Computed values

- polar orthorhombic HfO2 (Pca21), complex of H at an interstitial site and a F atom occupying an O lattice site (H(i)–F(O)), charge -1, spin 1/2, on the O site with 3 Hf at a mean 2.10 Å, about C1 symmetry, nucleus: F with 1 H at 2.09 Å and 4 Hf at 2.09 to 2.67 Å, part of the defect, 2.54 Å from the atom with the most spin: HSE06 (remark: this charge is never the stable one; the electron may be partly the host's own; in a test radical the isotropic part was over 25% off the all-electron value) smallest-magnitude ¹⁹F HFC tensor principal component 40.5 MHz, ¹⁹F principal hyperfine coupling constant (intermediate in magnitude) 42.0 MHz, largest-magnitude ¹⁹F HFC tensor principal component 106 MHz, core-polarisation correction to a_iso(¹⁹F) -10.7 MHz